DFT results

compound  space group  theory  energy of formation [eV/atom]
BeGeSbP  Cc, No. 9  r²SCAN  -0.13
Ga3PtLa  I4mm, No. 107  r²SCAN  -0.92